Computed values

compound  symmetry  case  method  calculated Eg [eV]
RhVGe  F-43m  on the lattice of VCoGe  rSCAN  0.47